Simulation summary

An O atom (bonded to 4 Zn; 3.94 Å from the defect) at interstitial H (charge -1; as a hydroxyl; nearest metals Zn at 2.3 Å, Zn at 2.7 Å, Zn at 2.7 Å, Ga at 2.8 Å and In at 2.8 Å) in a-In–Ga–Zn–O with cation ratio In:Ga:Zn = 1:1:4 was studied in HSE06 on r2SCAN geometries (remark: such values missed their lab check; a learned potential made the glass; metals trap two of the electrons, and in HSE06 such forms are almost never as stable as charge +1; includes a lasting rearrangement of the glass), where its quadrupole coupling C_Q of ¹⁷O equals -1.10 MHz.